Simulation summary

GAM run on NaIrS2 (P-3m1) finished: V/N = 18.3 Å³/atom
LDA run on SrMgCu2Zn2 (P-3m1) finished: V/N = 18.1 Å³/atom
PET-OMat-S (machine-learned potential) run on ordered Al0.25In0.75Se (Pm-3m) finished: V/N = 24.9 Å³/atom
LDA+U run on EuLa2O4I (P4/mmm) finished: V/N = 18.9 Å³/atom
r2SCAN+rVV10 run on Sc2PbTiO6 (R3), +3.6% biaxial strain in the (0001) plane finished: V/N = 12.8 Å³/atom
LDA run on Cu3Ti (Fm-3m) finished: V/N = 12.0 Å³/atom
r2SCAN run on Ba2CoZnO2Se2 (P3m1) (remark: not the ground state) finished: V/N = 22.7 Å³/atom
HSE06 run on Sr3CaN2F2 (R-3m) finished: V/N = 18.2 Å³/atom